Relaxed structures from a DFT study of P on B's site at the P core of the 30° Shockley partial in BP (F-43m)

They can include metastable forms and reference structures, such as a clean host or a free molecule. Learned potentials proposed many of the starting structures, and made any amorphous part.

The defect in the dipole's cell (B287P289, charge -1, net moment 1 μB), relaxed in r2SCAN:
576
Lattice="17.1489 -15.7539 0.7958 16.2748 15.7539 -0.6512 0 0 12.8304" pbc="T T T"
B 10.017 5.54 -0.192
P 10.005 7.531 -0.236
B 22.997 8.196 -0.196
P 13.782 4.905 -0.087
P 19.34 4.911 -0.078
B 15.633 5.561 -0.073
B 21.176 5.575 -0.124
P 15.612 7.525 -0.089
P 21.159 7.53 -0.134
B 11.88 8.185 -0.148
B 17.465 8.178 -0.088
P 17.469 10.141 -0.07
P 11.892 10.162 -0.134
B 13.768 10.805 -0.076
B 19.319 10.794 -0.089
P 12.013 2.273 -0.021
P 17.555 2.288 -0.003
P 8.029 2.724 -0.009
B 13.849 2.94 -0.025
B 19.385 2.95 -0.034
P 13.813 12.772 -0.016
P 19.343 12.756 -0.04
B 15.687 13.43 0.006
P 15.801 -0.335 0.099
B 12.148 0.308 0.104
B 17.629 0.324 0.075
P 14.052 -2.96 0.2
B 21.471 -2.281 0.214
P 10.359 -0.381 0.175
B 10.382 -2.35 0.26
P 23.415 -5.551 0.359
B 8.581 -5.015 0.382
B 25.287 -4.869 0.45
P 8.584 -3.099 0.381
P 25.291 -2.864 0.407
P 6.723 -5.621 0.469
B 4.906 -2.345 0.572
B 27.208 -2.256 0.727
P 4.955 -0.354 0.689
B 3.169 0.332 0.767
P 32.96 -0.337 0.915
P 3.325 2.312 0.92
B 31.144 0.334 0.962
B 5.2 2.95 0.953
P 27.363 -0.285 1.085
P 5.287 4.919 1.066
B 27.595 3.024 1.224
P 27.617 4.966 1.255
B 7.174 5.555 1.266
B 9.068 8.207 1.33
P 25.766 2.396 1.409
B 23.935 5.612 1.374
P 23.925 7.552 1.381
B 22.144 2.969 1.506
P 10.998 4.895 1.455
P 16.569 4.906 1.542
P 22.108 4.928 1.467
B 12.847 5.565 1.5
B 18.412 5.563 1.526
P 12.823 7.533 1.474
P 18.391 7.524 1.512
B 14.684 8.184 1.51
B 20.236 8.179 1.482
P 20.236 10.134 1.497
P 14.692 10.15 1.529
B 16.553 10.803 1.544
P 7.693 -0.521 1.598
B 20.41 0.333 1.646
P 14.788 2.284 1.609
P 20.322 2.298 1.57
B 11.175 2.936 1.606
B 16.624 2.943 1.592
P 16.591 12.768 1.598
B 18.447 13.427 1.589
P 14.956 -13.434 1.744
B 16.808 -12.772 1.731
P 13.044 -0.349 1.736
P 18.581 -0.33 1.68
P 24.075 -0.276 1.668
B 14.872 0.32 1.699
P 9.432 2.191 1.661
P 16.858 -10.808 1.795
B 18.718 -10.154 1.807
B 13.182 -10.14 1.849
P 18.74 -8.187 1.839
B 15.034 -7.531 1.841
P 15.023 -5.572 1.837
B 16.867 -4.915 1.824
P 16.828 -2.952 1.784
B 13.124 -2.311 1.806
B 18.67 -2.294 1.778
B 9.448 0.251 1.779
P 13.19 -8.186 1.872
B 20.602 -7.535 1.879
P 20.599 -5.564 1.868
B 11.327 -4.942 1.896
B 22.461 -4.902 1.929
P 11.301 -2.988 1.866
P 22.431 -2.929 1.864
B 24.283 -2.234 1.922
P 24.346 -8.208 2.032
B 9.499 -7.559 1.969
P 9.494 -5.616 1.979
B 7.664 -2.42 1.977
B 25.761 0.536 1.985
P 26.231 -5.554 2.098
B 5.805 -4.973 2.096
P 5.822 -3.026 2.126
B 6.037 0.306 2.248
B 28.115 -4.924 2.253
P 28.152 -2.951 2.318
B 30.053 -2.315 2.391
P 2.264 -0.34 2.357
B 0.445 0.331 2.407
P 6.254 2.268 2.525
P 30.239 -0.335 2.552
B 28.461 0.337 2.631
P 28.507 2.332 2.771
P 8.157 4.856 2.902
B 26.697 5.619 2.88
B 8.207 2.852 2.99
B 24.838 3.117 2.976
P 24.84 5.017 2.972
B 10.023 5.545 3.008
P 10.011 7.535 2.968
B 23.004 8.185 3.013
P 23.057 2.335 3.114
P 13.791 4.905 3.128
P 19.345 4.91 3.129
B 15.638 5.563 3.139
B 21.182 5.573 3.084
P 15.615 7.527 3.119
P 21.162 7.528 3.073
B 11.881 8.189 3.06
B 17.468 8.181 3.12
P 17.474 10.145 3.137
P 11.892 10.166 3.076
B 13.766 10.807 3.134
B 19.327 10.799 3.117
B 23.092 0.355 3.219
P 12.059 2.275 3.221
P 17.563 2.289 3.207
B 13.881 2.939 3.216
B 19.394 2.949 3.175
P 13.808 12.775 3.196
P 19.362 12.763 3.163
B 15.679 13.43 3.218
P 17.712 -13.437 3.323
B 19.58 -12.776 3.335
P 15.819 -0.335 3.306
P 21.306 -0.316 3.285
B 12.102 0.306 3.339
B 17.649 0.325 3.28
B 14.065 -12.762 3.376
P 14.096 -10.801 3.432
P 19.642 -10.811 3.409
B 15.944 -10.148 3.411
P 15.958 -8.185 3.439
B 17.811 -7.531 3.441
P 17.802 -5.568 3.435
B 14.095 -4.922 3.444
P 14.059 -2.962 3.408
P 19.615 -2.949 3.405
B 15.892 -2.299 3.379
B 21.46 -2.28 3.425
P 10.271 -0.407 3.419
B 21.519 -10.167 3.465
P 10.427 -8.198 3.548
P 21.541 -8.191 3.497
B 12.267 -7.537 3.489
P 12.258 -5.586 3.487
B 19.654 -4.913 3.454
B 10.375 -2.351 3.485
B 23.412 -7.537 3.599
P 23.418 -5.55 3.567
B 8.56 -4.959 3.598
P 8.552 -2.999 3.599
P 25.304 -2.875 3.608
P 6.722 -5.62 3.678
B 25.293 -4.873 3.655
B 4.944 -2.341 3.771
B 27.232 -2.267 3.916
P 5.088 -0.36 3.864
B 3.251 0.325 3.945
B 25.798 0.532 3.872
P 32.938 -0.337 4.144
P 3.384 2.307 4.115
P 27.474 -0.298 4.184
B 31.118 0.333 4.195
B 5.296 2.945 4.158
P 5.314 4.916 4.275
B 27.607 3.031 4.401
P 25.789 2.39 4.474
P 27.62 4.969 4.453
B 7.197 5.543 4.452
B 9.07 8.209 4.535
B 23.934 5.612 4.608
P 23.925 7.552 4.606
P 9.155 2.223 4.688
B 11.027 2.917 4.745
B 22.141 2.97 4.725
P 10.971 4.891 4.652
P 22.106 4.929 4.684
B 12.834 5.556 4.706
B 18.414 5.563 4.734
P 12.817 7.528 4.679
P 18.391 7.522 4.72
B 14.681 8.18 4.717
B 20.234 8.176 4.689
P 14.692 10.147 4.735
P 20.232 10.13 4.706
B 16.554 10.801 4.749
P 24.181 -0.27 4.764
P 14.807 2.286 4.825
P 20.32 2.298 4.788
B 16.636 2.944 4.809
P 16.573 4.907 4.751
P 16.594 12.766 4.8
B 18.453 13.426 4.788
B 16.807 -12.771 4.942
P 13.063 -0.349 4.93
P 18.573 -0.33 4.905
B 14.885 0.32 4.898
B 20.394 0.333 4.877
P 14.951 -13.434 4.958
P 16.859 -10.807 5.003
B 18.721 -10.152 5.015
P 18.741 -8.185 5.047
B 15.034 -7.529 5.049
P 15.023 -5.571 5.046
B 16.867 -4.914 5.033
P 16.827 -2.952 4.994
B 13.129 -2.312 5.011
B 18.668 -2.294 4.989
B 9.3 0.272 5.012
B 13.184 -10.137 5.053
P 13.191 -8.185 5.079
B 20.606 -7.532 5.086
P 20.603 -5.56 5.075
B 11.33 -4.947 5.102
B 22.467 -4.896 5.134
P 11.306 -2.993 5.071
P 22.442 -2.92 5.068
B 24.307 -2.226 5.113
P 24.355 -8.216 5.232
B 9.5 -7.562 5.168
P 9.497 -5.622 5.169
P 26.229 -5.551 5.308
B 5.797 -4.981 5.307
P 5.802 -3.038 5.349
B 7.631 -2.426 5.268
B 28.11 -4.918 5.465
P 28.142 -2.941 5.535
P 2.293 -0.34 5.539
B 5.92 0.317 5.533
B 30.037 -2.31 5.605
B 0.472 0.331 5.593
P 7.623 -0.534 5.666
P 30.152 -0.325 5.786
P 6.193 2.276 5.807
B 28.309 0.36 5.868
P 28.458 2.338 5.981
P 8.131 4.869 6.116
B 26.702 5.608 6.087
B 8.129 2.872 6.174
B 24.901 2.964 6.176
P 24.872 4.936 6.175
B 10.008 5.545 6.213
P 10.005 7.534 6.174
B 22.997 8.193 6.22
P 23.084 2.315 6.316
P 13.778 4.906 6.33
P 19.342 4.911 6.339
B 15.631 5.561 6.345
B 21.177 5.575 6.293
P 15.611 7.525 6.327
P 21.159 7.528 6.282
B 11.878 8.186 6.265
B 17.464 8.178 6.328
P 17.468 10.141 6.345
P 11.892 10.162 6.28
B 13.767 10.805 6.338
B 19.318 10.793 6.326
B 23.228 0.359 6.401
P 11.986 2.275 6.384
P 17.562 2.289 6.42
B 13.835 2.941 6.396
B 19.39 2.95 6.387
P 13.812 12.772 6.398
P 19.341 12.755 6.372
B 15.685 13.429 6.419
P 17.726 -13.438 6.517
B 19.602 -12.778 6.528
P 15.806 -0.336 6.518
P 21.38 -0.317 6.472
B 12.139 0.31 6.517
B 17.633 0.324 6.492
B 14.036 -12.768 6.582
P 14.086 -10.805 6.638
P 19.648 -10.812 6.61
B 15.937 -10.149 6.616
P 15.956 -8.186 6.645
B 17.809 -7.53 6.646
P 17.803 -5.566 6.641
P 14.054 -2.962 6.618
P 19.621 -2.944 6.61
B 15.888 -2.299 6.589
B 21.472 -2.279 6.629
P 10.344 -0.369 6.588
B 21.525 -10.169 6.668
P 21.543 -8.192 6.702
B 12.265 -7.541 6.698
P 12.253 -5.588 6.697
B 14.091 -4.922 6.653
B 19.657 -4.91 6.66
B 10.376 -2.346 6.676
P 10.422 -8.197 6.757
B 23.415 -7.541 6.801
P 23.418 -5.55 6.773
B 8.582 -5.022 6.799
P 8.584 -3.11 6.798
P 25.292 -2.863 6.822
P 6.722 -5.625 6.884
B 25.288 -4.867 6.864
B 4.906 -2.344 6.981
B 27.208 -2.255 7.142
P 4.953 -0.348 7.1
B 3.167 0.333 7.181
P 32.957 -0.338 7.325
P 3.34 2.312 7.337
B 31.142 0.334 7.373
B 5.246 2.954 7.398
P 27.363 -0.284 7.5
P 5.294 4.924 7.493
B 27.594 3.024 7.638
P 27.616 4.966 7.67
B 7.179 5.55 7.667
B 9.066 8.208 7.742
P 25.765 2.396 7.825
B 23.936 5.612 7.79
P 23.925 7.552 7.797
P 9.138 2.238 7.882
B 11.003 2.927 7.942
B 22.147 2.969 7.924
P 10.962 4.897 7.857
P 22.109 4.928 7.884
B 12.826 5.558 7.912
B 18.41 5.562 7.942
P 12.813 7.529 7.887
P 18.389 7.522 7.928
B 14.677 8.18 7.925
B 20.234 8.176 7.897
P 14.688 10.147 7.944
P 20.232 10.131 7.911
P 7.669 -0.532 8.023
P 14.774 2.285 8.021
P 20.326 2.298 7.987
B 16.616 2.943 8.009
P 16.566 4.906 7.958
B 16.549 10.799 7.959
P 16.587 12.765 8.011
B 18.442 13.423 8.001
P 14.948 -13.434 8.149
B 16.794 -12.771 8.129
P 13.039 -0.344 8.149
P 18.583 -0.33 8.096
P 24.076 -0.275 8.084
B 14.868 0.321 8.112
B 20.412 0.333 8.063
P 16.854 -10.807 8.203
B 18.714 -10.15 8.214
P 18.738 -8.184 8.25
B 16.868 -4.914 8.239
P 16.829 -2.952 8.199
B 13.12 -2.308 8.219
B 18.671 -2.294 8.193
B 9.386 0.289 8.157
B 13.182 -10.141 8.264
P 13.19 -8.188 8.287
B 15.034 -7.531 8.256
B 20.602 -7.53 8.289
P 15.023 -5.572 8.252
P 20.599 -5.561 8.28
B 11.325 -4.94 8.31
B 22.461 -4.899 8.341
P 11.296 -2.982 8.279
P 22.431 -2.928 8.278
B 24.283 -2.233 8.338
P 24.348 -8.212 8.441
B 9.499 -7.559 8.386
P 9.493 -5.616 8.396
B 7.649 -2.43 8.387
B 25.761 0.536 8.4
P 26.23 -5.554 8.513
B 5.801 -4.979 8.509
P 5.81 -3.035 8.538
B 28.114 -4.924 8.668
P 28.152 -2.951 8.733
B 6.007 0.298 8.677
B 30.053 -2.315 8.805
P 2.251 -0.344 8.766
B 0.434 0.331 8.814
P 30.239 -0.335 8.966
B 28.461 0.337 9.045
P 6.163 2.266 9.005
P 28.506 2.332 9.185
P 8.12 4.867 9.323
B 26.698 5.619 9.296
B 8.098 2.87 9.388
B 24.84 3.117 9.393
P 24.841 5.017 9.388
B 9.999 5.543 9.424
P 10 7.533 9.383
B 23.003 8.186 9.428
P 23.06 2.335 9.531
P 13.77 4.904 9.536
P 19.345 4.91 9.544
B 21.182 5.573 9.499
P 15.609 7.524 9.533
P 21.161 7.528 9.489
B 11.873 8.185 9.475
B 17.463 8.177 9.535
P 11.888 10.163 9.491
B 13.764 10.805 9.55
B 19.321 10.794 9.532
B 23.093 0.355 9.635
P 11.966 2.273 9.594
P 17.56 2.289 9.619
B 13.82 2.939 9.602
B 19.393 2.949 9.589
B 15.626 5.559 9.551
P 17.469 10.141 9.552
P 13.806 12.773 9.611
P 19.352 12.756 9.577
B 15.678 13.429 9.633
P 17.68 -13.436 9.714
B 19.524 -12.772 9.718
P 15.817 -0.334 9.718
P 21.307 -0.316 9.7
B 12.082 0.31 9.741
B 17.648 0.325 9.694
B 14.063 -12.762 9.787
P 14.095 -10.802 9.845
P 19.623 -10.808 9.814
B 15.942 -10.148 9.823
P 17.802 -5.568 9.849
P 14.057 -2.96 9.821
P 19.615 -2.949 9.82
B 15.891 -2.298 9.793
B 21.461 -2.28 9.84
P 10.25 -0.38 9.811
B 21.498 -10.154 9.87
P 15.958 -8.186 9.853
P 21.532 -8.183 9.906
B 12.267 -7.537 9.904
B 17.81 -7.531 9.854
P 12.257 -5.584 9.901
B 14.094 -4.92 9.858
B 19.654 -4.913 9.868
B 10.359 -2.333 9.885
P 10.427 -8.198 9.964
B 23.406 -7.533 10.006
P 23.416 -5.548 9.978
B 8.555 -4.952 10.014
P 8.539 -2.987 10.018
P 25.304 -2.876 10.023
P 6.72 -5.618 10.094
B 25.292 -4.873 10.069
B 4.929 -2.354 10.183
B 27.232 -2.267 10.332
P 5.052 -0.382 10.275
B 25.799 0.531 10.287
B 3.222 0.325 10.351
P 3.27 2.313 10.491
B 5.093 2.963 10.509
P 27.475 -0.299 10.599
P 32.935 -0.337 10.558
B 31.116 0.333 10.61
P 5.261 4.923 10.677
B 27.611 3.03 10.818
P 25.792 2.39 10.89
P 27.622 4.969 10.869
B 7.158 5.55 10.859
B 23.935 5.613 11.023
P 23.925 7.554 11.021
B 9.062 8.204 10.952
P 9.149 2.197 11.061
B 22.141 2.97 11.14
P 10.956 4.89 11.066
P 22.106 4.929 11.099
B 12.825 5.553 11.122
B 18.411 5.562 11.147
P 12.812 7.525 11.095
P 18.389 7.522 11.134
B 14.678 8.177 11.132
B 20.233 8.176 11.104
P 20.231 10.131 11.121
P 24.182 -0.27 11.18
P 14.783 2.285 11.22
P 20.319 2.298 11.201
B 11.002 2.923 11.171
B 16.62 2.944 11.21
P 16.567 4.906 11.162
P 14.69 10.145 11.15
B 16.552 10.799 11.165
P 16.593 12.765 11.217
B 18.451 13.425 11.205
P 13.055 -0.344 11.337
P 18.571 -0.33 11.32
B 14.877 0.321 11.306
B 20.394 0.332 11.292
P 14.946 -13.435 11.371
B 16.796 -12.771 11.352
P 16.853 -10.807 11.416
B 18.711 -10.15 11.427
B 16.867 -4.914 11.447
P 16.826 -2.952 11.408
B 13.125 -2.308 11.42
B 18.667 -2.294 11.404
B 9.297 0.261 11.43
B 13.185 -10.138 11.468
P 13.191 -8.185 11.494
P 18.738 -8.184 11.46
B 15.035 -7.53 11.464
B 20.601 -7.53 11.5
P 15.023 -5.571 11.46
P 20.601 -5.559 11.49
B 11.327 -4.94 11.511
B 22.466 -4.896 11.549
P 11.301 -2.983 11.478
P 22.442 -2.921 11.483
B 24.307 -2.227 11.528
P 24.338 -8.21 11.644
B 9.499 -7.559 11.582
P 9.494 -5.617 11.583
P 26.226 -5.554 11.723
B 5.797 -4.977 11.722
B 7.621 -2.4 11.69
P 5.799 -3.033 11.766
B 28.107 -4.921 11.881
B 5.87 0.311 11.924
P 28.141 -2.942 11.95
B 30.037 -2.31 12.021
P 2.286 -0.341 11.957
B 0.467 0.331 12.01
P 7.608 -0.49 12.1
P 5.904 2.272 12.067
P 30.153 -0.326 12.203
B 28.31 0.36 12.284
P 28.462 2.337 12.399
P 8.114 4.966 12.523
B 26.703 5.609 12.502
B 24.901 2.964 12.591
P 24.872 4.937 12.59
P 23.083 2.315 12.731
B 23.227 0.359 12.816
P 17.707 -13.436 12.935
B 19.563 -12.777 12.943
P 21.379 -0.318 12.887
B 14.043 -12.769 13.002
P 19.632 -10.812 13.026
B 15.939 -10.151 13.034
P 19.62 -2.945 13.026
B 15.886 -2.299 13.002
P 14.088 -10.805 13.055
B 21.506 -10.165 13.083
P 15.957 -8.187 13.062
P 21.535 -8.19 13.117
B 12.265 -7.538 13.111
B 17.81 -7.531 13.063
P 12.252 -5.584 13.109
P 17.803 -5.567 13.058
B 14.091 -4.921 13.066
B 19.657 -4.911 13.076
P 10.422 -8.196 13.171
B 23.408 -7.54 13.219
